Simulation summary

breakdown of Al(CH3)3I already adsorbed on Al/Sc-terminated Al3Sc(111) into Al(CH3)2I* and CH3* by rev-vdW-DF2 (remark: this method puts whole depositions too far uphill; an adsorbate has partly split) → reaction energy (each species adsorbed separately) -0.38 eV
amorphous SiO2 with 4.1 OH/nm², reaction O-[C5H13O2Si]* + Hf(NMe2)4 → O-Hf(NMe2)3* + [C5H13O2Si]NMe2 (Hf(NMe2)4 = tetrakis(dimethylamido)hafnium) at a full inhibitor layer of trimethoxy(propyl)silane (bound by Si(nPr)(OMe)3 + H* → SiC5H13O2* + CH4O; 2.8 per nm²), less one molecule per cell,, supercell area of 1.45 nm² by optB88-vdW//r2SCAN+rVV10 (remark: not checked against measurements; one patch of a glass that a learned potential made; the slab has a lower form) → reaction energy (from the separated reactants to the adsorbed products) -0.41 eV, reaction energy (from the separated reactants to the separated products) -0.54 eV
H-transfer step from adsorbed BH2Cl to the Rh(211) surface, BH2Cl* → BHCl* + H* by RPBE//rev-vdW-DF2 (remark: not checked against measurements) → reaction energy (each species adsorbed separately) -0.30 eV
amorphous Al2O3, reaction Al-O + H2S → Al-SH + H-O of one molecule with one Al-O bond, at one 1.75 Å bond picked as typical, with the attacked Al bonded to 4 O, and the leaving O to 3 Al at angles of 123° and 132° to the bond by rev-vdW-DF2 on r2SCAN+rVV10 geometries (remark: the same calculation in r2SCAN+rVV10 missed its lab check on reaction energies; a learned potential made the glass; other bonds change too; the search is unsure in glasses with a metal; the attacked bond doesn't fully break) → reaction energy (from the free gas and the empty glass, negative if favourable) 3.02 eV
bare ruthenium(0001), reaction Ru(tmm)(CO)3 → C7H5O3Ru* + H* (by C-H scission; Ru(tmm)(CO)3 = tricarbonyl(trimethylenemethane)ruthenium) at a full inhibitor layer of HCOOH (bound by HCOOH → CHO2* + ½ H2; 7.6 per nm²), supercell area of 1.57 nm² by rev-vdW-DF2//r2SCAN+rVV10 (remark: not checked against measurements; the inhibitors move aside, over an unknown barrier) → reaction energy (from the separated reactants to the adsorbed products) 2.48 eV
bare Mo(110), reaction Al(iBu)3 → C12H26Al* + H* (by C-H scission; Al(iBu)3 = triisobutylaluminium), 1.54 nm² cell by optB88-vdW//r2SCAN+rVV10 (remark: not checked against measurements) → reaction energy (from the separated reactants to the adsorbed products, with the surface annealed) -2.85 eV
cyclo[CH(O)CHCHCHCH]* + * → cyclo[CCHCH(O)CHCH]* + H* over W(110) by r2SCAN+rVV10//rev-vdW-DF2 (remark: not checked against measurements) → reaction energy (each species adsorbed separately) -0.27 eV
SiN(CH3)2* + H* → HN(CH3)2* + Si* on an Co/Si-terminated CoSi(100) slab by rev-vdW-DF2 (remark: not checked against measurements) → reaction energy (each species adsorbed separately) -0.33 eV
reaction Ni(acac)* → Ni* + acac* on Ni/Si-terminated NiSi(111), acac: acetylacetonate by RPBE//rev-vdW-DF2 (remark: this method puts whole depositions too far uphill) → reaction energy (each species adsorbed separately) -0.25 eV
bare TiN(100), reaction PhCOOH → C7H5O2* + H* (by O-H scission, with the H going to the surface's N; PhCOOH = benzoic acid), 1.16 nm² cell by RPBE//r2SCAN+rVV10 (remark: not checked against measurements) → reaction energy (from the separated reactants to the adsorbed products) -0.06 eV
F-transfer step from adsorbed CF2 to the Ir(111) surface, CF2* → CF* + F* by rev-vdW-DF2 (remark: not checked against measurements) → reaction energy (each species adsorbed separately) -0.57 eV
decomposition of surface-bound COOH to surface-bound CO and OH on aluminum-terminated Al3Ti(110) by rev-vdW-DF2 (remark: not checked against measurements) → reaction energy (each species adsorbed separately) -1.22 eV
CNH2* dissociation into NH2* and C* on the Al/Ir-terminated IrAl(110) surface by optB88-vdW//rev-vdW-DF2 (remark: not checked against measurements) → reaction energy (each species adsorbed separately) 0.81 eV
H2(ads) + O(ads) → OH(ads) + H(ads) on Si-terminated tetragonal MoSi2(112) by optB88-vdW//rev-vdW-DF2 (remark: not checked against measurements) → reaction energy (each species adsorbed separately) -0.84 eV
bare Si0.5Ge0.5(100), with buckled dimers (p(2×2)), etch step Cl2(g) → Cl (on 1 Ge) + Cl (on 1 Si) (Cl2 breaking its Cl-Cl bond), in-plane cell area of 1.22 nm² by RPBE//r2SCAN+rVV10 (remark: not checked against measurements; one random arrangement of the alloy) → reaction energy (from the separated reactants to the product) -3.86 eV
otherwise H-terminated Si(110), reaction BCl3(g) → BCl2* + Cl* (dissociative adsorption) at two top atoms that surface each other across a trough (bare Si and bare Si), surface supercell of 1.25 nm² by RPBE//r2SCAN+rVV10 (remark: not checked against measurements) → reaction energy (from the separated reactants to the product) -1.43 eV
the reaction CH3NH* → CH3* + NH* on Mo/N-terminated β-Mo2N(001) by optB88-vdW//rev-vdW-DF2 (remark: not checked against measurements) → reaction energy (each species adsorbed separately) -0.48 eV
N-transfer step from adsorbed CH3C(O)2N to the Cu(111) surface, CH3C(O)2N* → CH3C(O)O* + N* by RPBE//rev-vdW-DF2 (remark: not checked against measurements) → reaction energy (each species adsorbed separately) -1.29 eV
the reaction acac* → CH3C(O)CHC(CH2)O* + H* on Pt(111), acac: acetylacetonate by r2SCAN+rVV10//rev-vdW-DF2 (remark: not checked against measurements) → reaction energy (each species adsorbed separately) -0.45 eV